| Formula | Symmetry | System | Functional | Computed band gap [eV] | lab value |
|---|---|---|---|---|---|
| anatase-type ZrO2 | - | - | r2SCAN meta-GGA | 4.5 | ZrO2 (phase not stated): band gap = 5.8 eV |
| rhombohedral GaAl3P3As | R3m, No. 160 | +2.4% axial strain along [0001] at fixed cross-section | DFT-LDA | 1.2 | - |